Zr4AlC3 (space group P63/mmc), interstitial H by r2SCAN → binding energy of a single interstitial H atom 0.48 eV, V(host + one H atom) − V(host) -1.2 Å^3, change in total magnetic moment of the cell on adding one H atom 0.00 Bohr magnetons
C40 niobium disilicide (space group P6222), hydrogen in an interstitial position (H_i) by PBEsol → binding energy of a single interstitial H atom -0.58 eV, V(host + one H atom) − V(host) 2.4 Å^3, change in total magnetic moment of the cell on adding one H atom 0.00 Bohr magnetons
Ba4CN4 (space group Pnma), hydrogen in an interstitial position (H_i) by r2SCAN (remark: may include the filling of a band) → binding energy of a single interstitial H atom 0.13 eV
Tb2MgPd2 (space group P4/mbm), interstitial H by r2SCAN (remark: 4f moments left out) → binding energy of a single interstitial H atom 0.56 eV, V(host + one H atom) − V(host) -2.0 Å^3, change in total magnetic moment of the cell on adding one H atom 0.00 Bohr magnetons
ordered TiGe0.25Si0.75 (space group P21/m), hydrogen in an interstitial position (H_i) by r2SCAN → binding energy of a single interstitial H atom -0.20 eV, V(host + one H atom) − V(host) 1.0 Å^3, change in total magnetic moment of the cell on adding one H atom 0.00 Bohr magnetons
HfNb5C6 (hafnium niobium carbide) (space group C2/m), hydrogen in an interstitial position (H_i) by r2SCAN → binding energy of a single interstitial H atom -1.65 eV, V(host + one H atom) − V(host) 3.8 Å^3, change in total magnetic moment of the cell on adding one H atom 0.00 Bohr magnetons
YTiNi intermetallic (space group P4/nmm), hydrogen in an interstitial position (H_i) by r2SCAN → binding energy of a single interstitial H atom 0.80 eV, V(host + one H atom) − V(host) 1.5 Å^3, change in total magnetic moment of the cell on adding one H atom 0.00 Bohr magnetons
Ba2Ru7O18 (barium ruthenium oxide) (space group P-1), hydrogen in an interstitial position (H_i) by r2SCAN → binding energy of a single interstitial H atom 0.86 eV, V(host + one H atom) − V(host) 2.6 Å^3, change in total magnetic moment of the cell on adding one H atom 0.99 Bohr magnetons